First-principles data

We ran PBE on a neutral Ti vacancy (site 2 of 2) in Ti3GeO8 (P2/m) (48-atom supercell, referenced to the pure elements) and found that its formation energy E_f is 14.09 eV.
When neutral N at an interstitial site in ordered Ti2Ga0.5Al0.5C (P-6m2) (32-atom supercell, referenced to the pure elements) is calculated with PBE, the formation energy E_f is -0.99 eV.
When a neutral As vacancy (site 2 of 5) in In6PAs5 (P1) (24-atom cell, from the pure elements) is calculated with LDA (remark: doubtful: it includes the strain energy of another functional's geometry), the formation energy E_f is 2.64 eV.
We ran SevenNet-l3i5 (machine-learned potential) on a neutral Zr vacancy in HfZrCN (R3m) (28-atom cell, from the pure elements) and found that its formation energy E_f is 4.44 eV.